Simulation summary

Task: estimate the TASK result for InGa3AsSb3 in Cm (at 1.5 gigapascals).
Answer: density of states within about 0.2 eV of the Fermi energy 0.334 states/eV per atom

Q: What does r2SCAN+SOC give for intermetallic Hf4RhZn in P4/mmm?
A: The density of states within about 0.2 eV of the Fermi energy is 0.559 states/eV per atom.

Task: estimate the optB88-vdW result for cobalt hafnium silicide (Co2HfSi2) in I4/mmm ((100) biaxial strain, ε = -0.75%).
Answer: density of states within about 0.2 eV of the Fermi energy 0.542 states/eV per atom, ΔE vs. the undeformed cell 1.640 meV per atom and average of the two in-plane principal stresses (tension taken as positive) -2.562 GPa

Task: estimate the vdW-DF2 result for intermetallic Cu2GaZn3 in P-4m2.
Answer: density of states within about 0.2 eV of the Fermi energy 0.318 states/eV per atom

Task: estimate the rMS-RPBEl result for titanium silver antimonide (Ti6AgSb2) in P-62m.
Answer: density of states within about 0.2 eV of the Fermi energy 0.825 states/eV per atom

Task: estimate the r2SCAN-L result for Sc4PAsBi2 in P2/m (+1.8% shear strain between [010] and [001]).
Answer: density of states within about 0.2 eV of the Fermi energy 0.238 states/eV per atom

Q: What does HISS give for intermetallic Pt2CuAl in I4/mmm?
A: The density of states within about 0.2 eV of the Fermi energy is 0.177 states/eV per atom and the ⟨v_F⟩ is 12.80 10⁵ m/s.

Q: What does LDA (VWN) give for zirconium tungsten nitride (Zr2W3N5) in P-6m2?
A: The density of states within about 0.2 eV of the Fermi energy is 0.298 states/eV per atom.

Q: What does AM05 give for yttrium zirconium nitride (YZr2N3) in I4/mmm?
A: The density of states within about 0.2 eV of the Fermi energy is 0.265 states/eV per atom.

Q: What does WC give for intermetallic BaMgZn2 in Amm2?
A: The density of states within about 0.2 eV of the Fermi energy is 0.559 states/eV per atom and the ⟨v_F⟩ is 5.075 10⁵ m/s.

Q: What does rev-vdW-DF2 give for titanium cobalt hydride (Ti2CoH2) in I4/mmm?
A: The density of states within about 0.2 eV of the Fermi energy is 0.658 states/eV per atom, the spin polarisation near the Fermi level is 28.03 % and the highest spin magnetic moment among all atomic sites is 0.703 μB.

Q: What does hybrid DFT (HSE06) give for barium copper oxide (Ba2CuO3) in Immm ((001) in-plane biaxial strain of +1.5%, no out-of-plane cell relaxation)?
A: The density of states within about 0.2 eV of the Fermi energy is 0.090 states/eV per atom, the ΔE vs. the undeformed cell is 4.390 meV per atom and the average of the two in-plane principal stresses (tension taken as positive) is 2.653 GPa.

Task: estimate the DFT (r2SCAN) result for VRuNi in P-6m2.
Answer: density of states within about 0.2 eV of the Fermi energy 0.898 states/eV per atom and ⟨v_F⟩ 3.057 10⁵ m/s

Q: What does vdW-DF-C09 give for intermetallic FeRhPt4 in Amm2 (lattice parameters set to FeRhNi4 values)?
A: The density of states within about 0.2 eV of the Fermi energy is 1.016 states/eV per atom, the spin polarisation near the Fermi level is 27.13 % and the highest spin magnetic moment among all atomic sites is 2.467 μB.

Q: What does hybrid DFT (HSE06) give for YIr2Sn in I4/mmm?
A: The density of states within about 0.2 eV of the Fermi energy is 0.182 states/eV per atom, the ⟨v_F⟩ is 10.72 10⁵ m/s, the G_VRH is 84.99 GPa, the Young's modulus E in the Hill approximation is 219.9 GPa, the elastic stiffness constant C11 is 259.8 GPa and the elastic stiffness constant C12 is 143.5 GPa.

Q: What does HSE12 give for Sn2Si2CGe3 in Amm2 (at 2 gigapascals)?
A: The density of states within about 0.2 eV of the Fermi energy is 0.057 states/eV per atom.

Task: estimate the DFT (LDA) result for Sr2Fe2OSe2F2 in I4/mmm (at 4 gigapascals).
Answer: density of states within about 0.2 eV of the Fermi energy 0.542 states/eV per atom, spin polarisation near the Fermi level -46.46 % and highest spin magnetic moment among all atomic sites 3.390 μB

Task: estimate the DFT-PBEsol result for iridium platinum germanide (IrPtGe) in P-62m.
Answer: density of states within about 0.2 eV of the Fermi energy 0.807 states/eV per atom

Task: estimate the rev-vdW-DF2 result for intermetallic CaYCuAg in F-43m (lattice parameters set to CaYAuAg values).
Answer: density of states within about 0.2 eV of the Fermi energy 0.750 states/eV per atom and ⟨v_F⟩ 5.183 10⁵ m/s

Q: What does WC give for titanium selenide (Ti2Se) in P6_3/mmc (lattice parameters set to Hf2Se values)?
A: The density of states within about 0.2 eV of the Fermi energy is 0.836 states/eV per atom.

Task: estimate the hybrid DFT (HSE06) result for intermetallic Ta3Pt4Cu in Pmmm.
Answer: density of states within about 0.2 eV of the Fermi energy 0.431 states/eV per atom, G_VRH 99.81 GPa, Young's modulus E in the Hill approximation 264.5 GPa, Poisson's ratio (Voigt–Reuss–Hill average) 0.325, isotropic aggregate V_P 4.557 km s⁻¹ and shear sound speed (polycrystalline) 2.321 km s⁻¹

Task: estimate the DFT (LDA) result for hafnium antimonide (HfSb2) in P4/nmm.
Answer: density of states within about 0.2 eV of the Fermi energy 0.381 states/eV per atom

Q: What does AM05 give for Ir2PtNi in I-4m2 (+1.5% biaxial strain in the (001) plane)?
A: The density of states within about 0.2 eV of the Fermi energy is 1.193 states/eV per atom, the ⟨v_F⟩ is 3.332 10⁵ m/s, the ΔE vs. the undeformed cell is 8.903 meV per atom and the average of the two in-plane principal stresses (tension taken as positive) is 7.009 GPa.

Q: What does HISS give for intermetallic ScNi4Cd in F-43m?
A: The density of states within about 0.2 eV of the Fermi energy is 0.386 states/eV per atom.

Q: What does DFT-PBEsol give for B4N2PAs in P3m1 (+0.75% shear strain between [11-20] and [0001])?
A: The density of states within about 0.2 eV of the Fermi energy is 0.086 states/eV per atom, the ΔE vs. the undeformed cell is 0.232 meV per atom and the shear stress is 1.087 GPa.

Task: estimate the optB88-vdW result for lanthanum zinc nitride (LaZnN) in P4_2/mmc.
Answer: density of states within about 0.2 eV of the Fermi energy 0.579 states/eV per atom

Task: estimate the optB86b-vdW result for niobium ruthenium silicide (NbRuSi2) in P4/nmm.
Answer: density of states within about 0.2 eV of the Fermi energy 0.633 states/eV per atom

Task: estimate the DFT (LDA) result for Cr3MnSn2 in P4mm.
Answer: density of states within about 0.2 eV of the Fermi energy 1.001 states/eV per atom

Q: What does DFT-PBEsol give for intermetallic NiPd5 in P-62m (remark: doubtful: two programs disagree under PBEsol)?
A: The density of states within about 0.2 eV of the Fermi energy is 1.839 states/eV per atom and the highest spin magnetic moment among all atomic sites is 0.975 μB.

Task: estimate the WC result for intermetallic MgLaNi2Bi2 in P-3m1.
Answer: density of states within about 0.2 eV of the Fermi energy 0.602 states/eV per atom

Q: What does DFT (r2SCAN) give for LuRh2PtB in P4/mmm?
A: The density of states within about 0.2 eV of the Fermi energy is 0.051 states/eV per atom.

Q: What does DFT (LDA) give for Si5C in P3m1 (at 6 gigapascals)?
A: The density of states within about 0.2 eV of the Fermi energy is 0.167 states/eV per atom.